Calculated properties

crystal  space group  functional  result
CoIr₂In₃  No. 164  PET-OMat-S (machine-learned potential)  lowest zone-center optical phonon frequency (negative if imaginary) 82.70 1/cm
CaZn₂Si₂  No. 139  PET-MAD-S 1.6 (machine-learned potential)  formation enthalpy -0.3 eV/atom